DFT results

| crystal | symmetry | method | remark | ΔE_f [eV/atom] | lab value |
|---|---|---|---|---|---|
| Co7Au2 | P-31m | LDA | - | 0.2 | - |
| BaSrYVO6 | I-4 | LAK | doubtful: it includes the strain energy of another functional's geometry | -3.3 | - |
| WMnFeAl | F-43m | RPA@PBEsol | doubtful: it includes the strain energy of another functional's geometry | -0.2 | - |
| Cu3Cd2AsO6 | C2/m | GGA-PBEsol | - | -0.9 | - |
| CsRbSb2O5 | P1 | r²SCAN | doubtful: it includes the strain energy of another functional's geometry | -1.7 | - |
| double perovskite strontium aluminum tantalate | Fm-3m | r²SCAN | - | -3.4 | - |
| VPt2Se3Te3 | Cm | r²SCAN+rVV10 | doubtful: it includes the strain energy of another functional's geometry | -0.4 | - |
| Ca2AuO2I | R-3m | LAK | doubtful: it includes the strain energy of another functional's geometry | -2.2 | - |
| Co2NiCu3 | P3m1 | MACE-MPA-0 (machine-learned potential) | - | 0.1 | - |
| DyPtPb | F-43m | MS-B86bl | not the ground state | -0.7 | - |
| CdPd5AlGa | I4mm | PET-OMat-S (machine-learned potential) | - | -0.6 | - |
| manganese diboride | P6/mmm | HSE06 | doubtful: it includes the strain energy of another functional's geometry | -0.1 | formation enthalpy -94.14 kJ/mol (298 K) |
| Fe4Ti3Si | Im-3m | GGA-PBEsol | - | -0.6 | - |
| CaGa2Se2Te2 | Cccm | r²SCAN | - | -1.0 | - |
| C6H14P4O4Te2 | P-1 | r²SCAN+D3(BJ) | - | -0.1 | - |
| Mo7Co6 | R-3m | r²SCAN | - | 0.1 | - |